Computed values

At the rev-vdW-DF2 level, Ir(CH3C(O)CHC(CH2)O)(acac) adsorbed on Si-terminated IrSi(011) (axes b < a < c) (acac: acetylacetonate) shows a longest iridium-oxygen bond length in the adsorbate of 2.17 Å and a longest carbon-oxygen bond length in the adsorbate of 1.42 Å.